DFT results

hexagonal S2SnTa in P63/mmc, -1% biaxial strain in the (0001) plane | r2SCAN meta-GGA | strain normal to the (0001) plane 0.274 %
trigonal Hf3S4Se2 in P-3m1, +1% biaxial strain in the (0001) plane | PBE+D3(BJ) | strain normal to the (0001) plane -0.399 %
hexagonal Al3C5Hf3 in P63/mmc, -1% biaxial strain in the (0001) plane | DFT (PBEsol) | strain normal to the (0001) plane 0.513 %
Pt2Si3 in P63/mmc, -0.8% biaxial strain in the (0001) plane | DFT (PBE) | strain normal to the (0001) plane 0.468 %